Simulation summary

crystal; symmetry; method; volume [Å³ per atom]
Rh3SbTe; Pmc21; r2SCAN+rVV10; 19.2